Pd5CdP (P4/mmm) | SevenNet-0 (machine-learned potential) | cell volume per atom 16.0 Å3/atom
MgFeGa (I4mm) | PBEsol+DMFT (remark: not the ground state) | largest long-lived d-shell local moment in the paramagnetic state 0.779 Bohr magnetons | largest equal-time local magnetic moment of any d shell 1.838 Bohr magnetons | quasiparticle mass enhancement 1.970
Rb2Li2ThO4 (C2/m) | GGA-PBEsol | computed minimum vertical band gap 2.861 eV
Hf3Zr2S6Se4 (P3m1), pressurized to 2 GPa | r2SCAN+D3(BJ) | frequency of the lowest Γ-point optical mode (negative values denote imaginary frequencies) 17.18 cm-1
PtRhB2 (F222) | HISS+SOC | cell volume per atom 13.1 Å3/atom
Ir2Rh2Cu (Cm), pressurized to 20 GPa | SG4 | electronic density of states near the Fermi level (within about 0.2 eV) 0.895 states/eV per atom
SrCuZn2Sn (Imm2) | r²SCAN | cell volume per atom 21.0 Å3/atom
Sr2AgAuO4 (C2/m), ε_biax = +1% in the (100) plane, all other strains zero | HSE | frequency of the lowest Γ-point optical mode (negative values denote imaginary frequencies) 61.99 cm-1
Ti2RhC (P6_3/mmc) | r2SCAN+SOC | cell volume per atom 12.7 Å3/atom
ScRhAu2 (P4/mmm) | DFT-LDA | formation energy -0.74 eV atom⁻¹
Na2CaSnSTe3 (Cm) | GGA-PBEsol | frequency of the lowest Γ-point optical mode (negative values denote imaginary frequencies) 28.10 cm-1
SnGe2SiO8 (P-4) | GGA-PBEsol | ε(0) 5.7
CaCu2SiS4 (I-42m), uniaxial strain ε = +1.6% along [100] | DFT-LDA (remark: without LO-TO splitting) | maximum zone-center phonon frequency (no LO-TO splitting) 523 cm-1
CaCdOSe (P6_3mc) | GGA-PBEsol | cell volume per atom 20.5 Å3/atom
La2RuAgC (P4/mmm) | HSE (remark: doubtful: it includes the strain energy of another functional's geometry) | formation energy -0.34 eV atom⁻¹
LaMnSi2 (Cmcm) | SOGGA | formation energy -0.70 eV atom⁻¹